HSE06-D3(BJ)//r²SCAN+rVV10 with a CCSD(T) cluster correction run on amorphous SiO2 with 4.1 OH per nm², etch step (*O)2SiF2 + H2S(g) → (*O)SiF2(SH) + *OH (H2S breaking the Si-O back bond; once the site has reacted with 1 HF), at the Si that starts bonded to F at 1.57, F at 1.58, O at 1.60 and O at 1.61 Å, whose 1.61 Å bond breaks, 1.45 nm² cell (remark: r2SCAN+rVV10 missed its lab check on barriers; one patch of a glass that a learned potential made; one site of one small amorphous model; the surface is metastable, as it has a lower form) finished: Ea (from the adsorbed state) = 2.02 eV, transition-state energy relative to the separated reactants = 1.61 eV, activation energy of the reverse reaction = 1.20 eV
rev-vdW-DF2//r²SCAN+rVV10 run on Si(100)-(2×1):F with one F on each dimer atom, etch step (*Ge)SiF3 + HF(g) → *GeH + SiF4(g) (HF breaking the last Si-Ge back bond; once the site has reacted with 2 F2; Ge in place of two of the site's Si neighbours), 1.18 nm^2 surface supercell (remark: r2SCAN+rVV10 missed its lab check on barriers; a barrierless path may exist; a higher saddle may lie on the way; a lower path may exist; other bonds change too; the saddle covers only a later part of the step) finished: forward activation energy, relative to the initial state (IS) = 1.24 eV, transition-state energy relative to the separated reactants = 0.27 eV